DFT results

When interstitial Fe in hexagonal boron nitride is calculated with HSE, the nearest-neighbour Fe–N distance, charge state +2 is 2.24 Å and the nearest-neighbour Fe–B distance, charge state 0 is 2.23 Å.
When a Fe-on-Ga substitution in gallium(III) nitride is calculated with HSE, the nearest-neighbour Fe–N distance, charge state +1 is 1.92 Å, the off-center displacement of Fe (charge state +1) is 0.01 Å, the nearest-neighbour Fe–N distance, charge state -1 is 2.02 Å and the off-center displacement of Fe (charge state -1) is 0.01 Å.